Computed values

- MgZn3Se4 in P-43m, C on Se's site, an ordered alloy: r2SCAN Q_Bader(C), q = +3 -0.68 e, Q_Bader(C), q = +1 -1.10 e, Q_Bader(C), q = 0 -1.19 e, Q_Bader(C), q = -1 -1.39 e, Q_Bader(C), q = -2 -1.67 e
- carbon on nitrogen's site in a stack of monoclinic HfO₂(010) sandwiched between TiN(001) electrodes with 7.5 more oxygen atoms per nm², electrode surface layer at interface 1, local coordination 5×Ti, areal concentration 9.4×10¹³ cm⁻²: PBEsol (remark: one site in one model) Bader effective charge of the C atom (negative = electrons gained) -1.54 e